First-principles data

gas-phase dissociative electron attachment e⁻ + SiCl2(NMe2) → SiCl2 + NMe2⁻; ωB97M-V//ωB97X-D3(BJ) (remark: not checked against measurements); 0 K thermochemical threshold energy: 1.64 eV